DFT results

* clean Si(111)-2×2 with adatoms, band of the scissor of SiH2 bonded to two Si (one mode per cell) at the reacting site after the step Si2H6(g) → Si2H5* + H* (at an adatom and the nearest rest atom (bare Si and bare Si)), cell area 1.5 nm²: r2SCAN+rVV10 (remark: not checked against measurements; this method's intensities are noisy on Si and Ge, and weak ones by twofold or more; the product may have lower forms) infrared intensity (per cell, field normal to the surface) 4.7 km/mol
* α-cristobalite SiO2(101) with 4.9 single silanols per nm², band of the bend of OH bonded to Si (the 2nd highest in wavenumber of 3 such; one mode per cell) at the reacting site after the step O-H* + SiMe2(NMe2)2 → O-SiMe(NMe2)2* + CH4, 1.6 nm² cell: r2SCAN+rVV10 (remark: not checked against measurements; the product may have lower forms) infrared intensity (per cell, field normal to the surface) 24 km/mol